DFT results

Crystal & Symmetry & Case & Theory & ²⁷Al C$_{Q}$ [MHz] & Asymmetry of the EFG tensor & net unpaired spin inside the atomic Voronoi polyhedron [electrons] & Spin-up minus spin-down s occupation in the atom's PAW sphere [electrons] & Spin-up minus spin-down p occupation in the atom's PAW sphere [electrons] \\
\hline
wurtzite aluminium nitride & P6$_{3}$mc & Sc replacing Al next to Zr replacing Al, charge 0, spin 1/2, about C1 symmetry, nucleus: Al with 4 N at 1.88 to 1.89 Å, 3.2 Å from the atom with the most spin & hybrid DFT (HSE06) & 1.67 & 0.47 & 0.004 & 0.002 & 0.001 \\